DFT results

| crystal | theory | E_TS − E_IS, with the adsorbed reactant as initial state [eV] |
|---|---|---|
| isomerization of the cyclic adsorbate cyclo[C(C)CHCHC(CC)CHCH]* to ring-opened CHCHC(CC)CHCHCC* on Ru(0001) | RPBE//rev-vdW-DF2 | 1.28 |
| the reaction Mo((CH3)3CN)2(N(CH3)2)* → Mo((CH3)3CN)2* + N(CH3)2* on Mo(321) | RPBE//rev-vdW-DF2 | 0.49 |